At the GGA-PBEsol level, Cd6S2SeTe3 [C2/m, no. 12] shows a cell volume per atom of 23.6 Å³ per atom.
At the N12 level, MnTiVO4 [Cm, no. 8] (remark: not the ground state) shows a density of states N(E) averaged over approximately EF ± 0.2 eV of 0.681 states/eV per atom, a spin polarisation of the electronic states near the Fermi level of 46.89 % and a maximum site-projected spin moment of 4.091 Bohr magnetons.